First-principles data

- tantalum iridium sulfide (TaIrS<sub>4</sub>) [P2/m]: DFT (LDA) calculated band gap 0.00 eV